an isolated pair of neutral N and Ru atoms, lowest electronic state found by scalar-relativistic r2SCAN -> HOMO level at 0.15 Å separation -4.97 eV, HOMO level at 0.2 Å separation -2.94 eV, HOMO level at 0.25 Å separation -3.00 eV, HOMO level at 0.3 Å separation -3.05 eV, HOMO level at 0.35 Å separation -3.07 eV, HOMO level at 0.4 Å separation -3.07 eV
free pair of neutral scandium and xenon atoms, lowest electronic state found by scalar-relativistic r2SCAN -> HOMO level at 3.25 Å separation -3.37 eV, HOMO level at 3.5 Å separation -3.46 eV, HOMO level at 3.75 Å separation -3.53 eV
free pair of neutral silicon and hafnium atoms, lowest electronic state found by scalar-relativistic r2SCAN -> HOMO level at 1.2 Å separation -4.09 eV, HOMO level at 1.3 Å separation -3.76 eV, HOMO level at 1.4 Å separation -4.19 eV, HOMO level at 1.5 Å separation -4.28 eV, HOMO level at 1.6 Å separation -3.92 eV, HOMO level at 1.8 Å separation -4.61 eV
free pair of neutral zirconium and silver atoms, lowest electronic state found by scalar-relativistic r2SCAN -> HOMO level at 1.3 Å separation -3.75 eV, HOMO level at 1.4 Å separation -3.61 eV, HOMO level at 1.5 Å separation -3.54 eV, HOMO level at 1.6 Å separation -3.46 eV, HOMO level at 1.8 Å separation -3.60 eV, HOMO level at 2 Å separation -3.60 eV
free pair of neutral hydrogen and titanium atoms, lowest electronic state found by scalar-relativistic r2SCAN -> HOMO level at 0.05 Å separation -3.05 eV, HOMO level at 0.07 Å separation -3.23 eV, HOMO level at 0.1 Å separation -3.49 eV, HOMO level at 0.125 Å separation -3.58 eV, HOMO level at 0.15 Å separation -3.44 eV, HOMO level at 0.2 Å separation -3.56 eV
an isolated pair of neutral He and S atoms, lowest electronic state found by scalar-relativistic r2SCAN -> HOMO level at 0.05 Å separation -10.47 eV, HOMO level at 0.07 Å separation -10.26 eV, HOMO level at 0.1 Å separation -10.03 eV, HOMO level at 0.125 Å separation -9.93 eV, HOMO level at 0.15 Å separation -9.88 eV, HOMO level at 0.2 Å separation -9.82 eV
free pair of neutral argon and barium atoms, lowest electronic state found by scalar-relativistic r2SCAN -> HOMO level at 1.2 Å separation -2.46 eV, HOMO level at 1.3 Å separation -2.22 eV, HOMO level at 1.4 Å separation -2.54 eV, HOMO level at 1.5 Å separation -2.11 eV, HOMO level at 1.6 Å separation -2.85 eV, HOMO level at 1.8 Å separation -2.85 eV
free pair of neutral nickel and tungsten atoms, lowest electronic state found by scalar-relativistic r2SCAN -> HOMO level at 0.35 Å separation -5.72 eV, HOMO level at 0.4 Å separation -6.48 eV, HOMO level at 0.45 Å separation -5.36 eV, HOMO level at 0.5 Å separation -4.93 eV, HOMO level at 0.6 Å separation -4.45 eV, HOMO level at 0.7 Å separation -5.08 eV